Calculated properties

monoclinic HfO2 (space group P21/c), Ca on Hf's site next to a vacancy of O, on the O site with 3 Hf neighbours at a mean 2.08 Å, net spin 0 μB at charge +2 and 1 μB at charge +1, in a metastable form at charge +1; r2SCAN meta-GGA (remark: one charge is never the lowest (negative U); one vibration describes it poorly; from an extrapolated curve; such values missed their lab check); S<sub>HR</sub> in charge state +2, from the geometry of charge state +1: 55
α-quartz GeO2 (space group P3121), Mg on Ge's site, net spin 0 μB at charge 0 and 1 μB at charge -1, in a metastable form at charge -1; HSE06 hybrid DFT (remark: it has rearranged away from the named sites; one vibration describes it poorly; such values missed their lab check); S<sub>HR</sub> in charge state 0, from the geometry of charge state -1: 89; effective vibrational quantum ħΩ at charge 0 along the generalized coordinate Q between charge states 0 and -1: 25 meV; effective vibrational quantum ħΩ at charge -1 along the generalized coordinate Q between charge states 0 and -1: 28 meV; emission FWHM at 0 K for hole capture in charge state -1: 0.58 eV
monoclinic gallium sesquioxide, complex formed by substitutional nitrogen on the oxygen site and a gallium-site vacancy, mean bond lengths 1.84 Å to the 4 O neighbours of the Ga site and 1.87 Å to the 3 Ga neighbours of the O site, net magnetization 0 μB at charge -2 and 1 μB at charge -3; DD-r2SCAN (remark: one charge is never the lowest (negative U); a lower electronic state was found; the pair isn't bound at some charges; one vibration describes it poorly; such values missed their lab check); S<sub>HR</sub> in charge state -2, from the geometry of charge state -3: 35; effective vibrational quantum ħΩ at charge -2 along the generalized coordinate Q between charge states -2 and -3: 62 meV; effective vibrational quantum ħΩ at charge -3 along the generalized coordinate Q between charge states -2 and -3: 33 meV
alpha-quartz silicon(IV) oxide, complex formed by substitutional carbon on the oxygen site and interstitial copper, net spin moment: 1 μB for charge 0, 0 μB for charge -1, metastable defect configuration for charge 0; DD-r2SCAN (remark: one vibration describes it poorly; such values missed their lab check); S<sub>HR</sub> in charge state 0, from the geometry of charge state -1: 48; effective vibrational quantum ħΩ at charge 0 along the generalized coordinate Q between charge states 0 and -1: 26 meV; S<sub>HR</sub> in charge state -1, from the geometry of charge state 0: 42; effective vibrational quantum ħΩ at charge -1 along the generalized coordinate Q between charge states 0 and -1: 25 meV; free-to-bound emission linewidth at 0 K (electron capture in charge state 0): 0.51 eV; emission FWHM at 0 K for hole capture in charge state -1: 0.51 eV
zinc-blende ZnSe (space group F-43m, No. 216), selenium-site vacancy, spin-polarized, total moment 1 μB at charge state +1 and 0 μB at charge state 0; HISS (remark: one charge is never the lowest (negative U); one vibration describes it poorly; such values missed their lab check); S<sub>HR</sub> in charge state +1, from the geometry of charge state 0: 170; effective vibrational quantum ħΩ at charge +1 along the generalized coordinate Q between charge states +1 and 0: 8 meV; S<sub>HR</sub> in charge state 0, from the geometry of charge state +1: 98; effective vibrational quantum ħΩ at charge 0 along the generalized coordinate Q between charge states +1 and 0: 12 meV; free-to-bound emission linewidth at 0 K (electron capture in charge state +1): 0.19 eV
alpha-aluminum(III) oxide (space group R-3c, No. 167), complex formed by substitutional fluorine on the oxygen site and interstitial hydrogen, spin-polarized, total moment 1 μB at charge state +1 and 0 μB at charge state 0; HSE06 hybrid DFT (remark: one charge is never the lowest (negative U); one vibration describes it poorly; such values missed their lab check); S<sub>HR</sub> in charge state +1, from the geometry of charge state 0: 64; effective vibrational quantum ħΩ at charge +1 along the generalized coordinate Q between charge states +1 and 0: 44 meV; S<sub>HR</sub> in charge state 0, from the geometry of charge state +1: 47; effective vibrational quantum ħΩ at charge 0 along the generalized coordinate Q between charge states +1 and 0: 53 meV; free-to-bound emission linewidth at 0 K (electron capture in charge state +1): 0.63 eV
hexagonal gallium mononitride, complex formed by substitutional lithium on the gallium site and interstitial fluorine, spin-polarized, total moment 0 μB at charge state -1 and 1 μB at charge state -2; HISS (remark: a lower electronic state was found; one vibration describes it poorly; from an extrapolated curve; such values missed their lab check); S<sub>HR</sub> in charge state -2, from the geometry of charge state -1: 130
hafnium zirconate (space group Pc, No. 7), complex formed by substitutional magnesium on the hafnium site and interstitial hydrogen, spin-polarized, total moment 0 μB at charge state +1 and 1 μB at charge state 0; HISS (remark: one charge is never the lowest (negative U); one vibration describes it poorly; from an extrapolated curve; such values missed their lab check); S<sub>HR</sub> in charge state +1, from the geometry of charge state 0: 47; S<sub>HR</sub> in charge state 0, from the geometry of charge state +1: 130
indium gallium zinc oxide (space group P2/m, No. 10), complex formed by interstitial fluorine and interstitial fluorine, ordered cation arrangement, net magnetization 0 μB (q = 0), 1 μB (q = -1), local-minimum rather than ground-state structure for q = 0; HISS (remark: a lower electronic state was found; it has rearranged away from the named sites; one charge is never the lowest (negative U); one vibration describes it poorly; from an extrapolated curve; such values missed their lab check); S<sub>HR</sub> in charge state -1, from the geometry of charge state 0: 140
c-diindium trioxide, interstitial nitrogen, spin-polarized, total moment 1 μB at charge state +2 and 2 μB at charge state +1; HISS (remark: one vibration describes it poorly; such values missed their lab check); S<sub>HR</sub> in charge state +2, from the geometry of charge state +1: 39; effective vibrational quantum ħΩ at charge +2 along the generalized coordinate Q between charge states +2 and +1: 80 meV; effective vibrational quantum ħΩ at charge +1 along the generalized coordinate Q between charge states +2 and +1: 56 meV
baddeleyite (zirconium(IV) oxide), substitutional zinc on the zirconium site, spin-polarized, total moment 0 μB at charge state 0 and 1 μB at charge state -1; r2SCAN meta-GGA (remark: one charge is never the lowest (negative U); one vibration describes it poorly; from an extrapolated curve; such values missed their lab check); S<sub>HR</sub> in charge state 0, from the geometry of charge state -1: 38; S<sub>HR</sub> in charge state -1, from the geometry of charge state 0: 160
c-elemental silicon, complex formed by substitutional arsenic and substitutional antimony, spin-polarized, total moment 1 μB at charge state +1 and 0 μB at charge state 0; r2SCAN meta-GGA (remark: it has rearranged away from the named sites; the pair isn't bound at some charges; one vibration describes it poorly; from an extrapolated curve; such values missed their lab check); S<sub>HR</sub> in charge state 0, from the geometry of charge state +1: 15